ZnPtCoZr (space group F-43m, cubic), on the lattice of ZrCoNiZn by MS-B86bl -> net magnetic moment 0.25 μB per atom
cinnabar (mercury sulfide), +0.75% shear strain between [0001] and [1-100] by HISS -> calculated band gap 3.00 eV [observed: unstrained HgS (red HgS, P3121): band gap 2.1 eV]